Computed values

ordered Ga0.5Al0.5N [Cm] by DFT-PBEsol -> mean distance from the Ga site to its 4 nearest neighbours 1.945 Å